| Formula | Functional | Remark | E⁰ vs. standard hydrogen electrode [V] |
|---|---|---|---|
| aqueous half-reaction [RuO2(H2O)4]²⁺ + 2 H⁺ + 2 e⁻ ⇌ [RuO(H2O)5]²⁺ | r²SCAN-D4/SMD//B3LYP-D4 with 12 explicit outer waters | the method's mean absolute error on like measurements is 0.30 V | 1.03 |
| aqueous half-reaction [MoOF3(OH)(H2O)] + e⁻ ⇌ [MoOF3(OH)(H2O)]⁻ | r²SCAN-D4/SMD//B3LYP-D4 with no outer waters and a literature proton hydration energy | the same calculation in ωB97M-V/SMD missed its lab check; the method's mean absolute error on like measurements is 0.26 V | 0.20 |
| aqueous half-reaction [CrO2(OH)2] + 2 H2O + 3 H⁺ + 3 e⁻ ⇌ [Cr(OH)3(H2O)3] | r²SCAN-D4/SMD//B3LYP-D4 with 12 explicit outer waters | the method's mean absolute error on like measurements is 0.30 V; a species often fell apart among outer waters | 0.90 |
| aqueous-phase redox equilibrium [SbCl$_2$(OH)$_4$]⁻ + 2 e⁻ + 2 H⁺ ⇌ [SbCl$_2$(OH)$_2$]⁻ + 2 H$_2$O | ωB97M-V/C-PCM//B3LYP-D4 with no outer waters | the same calculation in ωB97M-V/SMD missed its lab check | 0.74 |
| the aqueous half-reaction [MnF2(H2O)4]⁺ + e⁻ ⇌ [MnF2(H2O)4] | LC-ωPBE-D3(BJ)/SMD//B3LYP-D4 with no outer waters and a literature proton hydration energy | the same calculation in ωB97M-V/SMD missed its lab check; the method's mean absolute error on like measurements is 0.44 V | 0.70 |
| the aqueous half-reaction [CeO(H2O)6]²⁺ + e⁻ ⇌ [Ce(OH)2(H2O)5]⁺ | PBE0-D3(BJ)/SMD//B3LYP-D4 with no outer waters and a literature proton hydration energy | the same calculation in ωB97M-V/SMD missed its lab check; the method's mean absolute error on like measurements is 0.38 V | 0.78 |
| aqueous half-reaction [Co(NH3)2(H2O)4]³⁺ + e⁻ ⇌ [Co(NH3)2(H2O)4]²⁺ | r²SCAN-D4/SMD//B3LYP-D4 with 12 explicit outer waters | the method's mean absolute error on like measurements is 0.30 V | 0.65 |
| aqueous half-reaction [MoO2Cl(OH)2]²⁻ + H2O + H⁺ + e⁻ ⇌ [MoCl(OH)5]²⁻ | PBE0-D3(BJ)/SMD//B3LYP-D4 with 12 explicit outer waters | the method's mean absolute error on like measurements is 0.19 V | -0.12 |
| the aqueous half-reaction [Ru(NH3)2(H2O)4]³⁺ + e⁻ ⇌ [Ru(NH3)2(H2O)4]²⁺ | PBE0-D3(BJ)/SMD//B3LYP-D4 with no outer waters and a literature proton hydration energy | the same calculation in ωB97M-V/SMD missed its lab check; the method's mean absolute error on like measurements is 0.38 V | 0.50 |
| aqueous half-reaction [Ir(OH)6]²⁻ + e⁻ ⇌ [Ir(OH)6]³⁻ | ωB97M-V/SMD//B3LYP-D4 with 12 explicit outer waters | the method's mean absolute error on like measurements is 0.19 V | -0.16 |
| the aqueous half-reaction [MoO3Cl]⁻ + 2 H2O + H⁺ + e⁻ ⇌ [MoOCl(OH)3(H2O)]⁻ | PBE0-D3(BJ)/SMD//B3LYP-D4 with no outer waters | the same calculation in ωB97M-V/SMD missed its lab check; the method's mean absolute error on like measurements is 0.38 V | -0.20 |
| aqueous half-reaction [WO2(OH)2(H2O)2] + e⁻ ⇌ [WO(OH)4(H2O)]⁻ | PBE0-D3(BJ)/SMD//B3LYP-D4 with 12 explicit outer waters | the method's mean absolute error on like measurements is 0.19 V | -0.76 |